Zr2Co2Al (Immm) was studied in HSE12s, where its electronic density of states near the Fermi level (within about 0.2 eV) equals 0.605 states/eV per atom.
Within r2SCAN+SOC, the Pd8Zn2Sb (110) surface (C2/m) (11.6 Å film) is found to have a work function Φ of 4.55 eV.